r²SCAN gives BaNpO4(OH)·H2O [P-1, #2] a theoretical smallest direct gap of 1.69 eV and a theoretical Eg (with SOC) of 1.36 eV.